First-principles data

crystal & symmetry & system & functional & electron effective mass m* [m₀] \\
\hline
KNaAl2Te4 & I422, No. 97 & - & PBEsol & 0.30 \\
CsInCl4 & P42/nmc, No. 137 & 2 GPa & PBE & 0.53 \\